Simulation summary

At the HSE06 level, LiScCu4 [F-43m, no. 216] shows a bulk modulus K of 88 GPa.

According to HSE06, RbAuH2 [R-3m, no. 166] has a computed band gap Eg of 4.14 eV.

At the HSE06 level, Sr2ScTaO6 [P4/mmm, no. 123] (in the Ba2ScTaO6 lattice) shows an average nearest-neighbor distance of 2.181 Å and an avg. NN distance at the Sr site (12 neighbors) of 2.911 Å.

According to WC, Cd4Zn3S5Te2 [R3m, no. 160] (+1% (0001) biaxial strain, out-of-plane dimension fixed) has a computed band gap Eg of 0.00 eV.

According to GGA-PBEsol, BeZn3Te2S2 [C2, no. 5] has an average volume per atom of 21.7 Å³ per atom.

At the r²SCAN level, In4As2NP [Cm, no. 8] (under 2 GPa pressure) shows a longest center-to-vertex distance in the In coordination polyhedron of 2.548 Å and a relative volume change of -2.694 %.

At the GGA-PBEsol level, Rb2HgGeSe4 [I-42m, no. 121] ((100) in-plane biaxial strain of -1%) shows a frequency of the lowest Γ-point optical mode (negative values denote imaginary frequencies) of 34.12 1/cm, a mean electronic dielectric constant ε∞ of 6.218 and a polarization-averaged long-wavelength refractive index of 2.494.

According to mBEEF, In3AlAs2SbP [Cm] has a hole conductivity effective mass (directional harmonic mean) of 0.125 m_0 and a ΔE_mix vs. Cmm2 In3AlAs2Sb2 and Cmm2 In3AlAs2P2 of 17.68 meV per atom.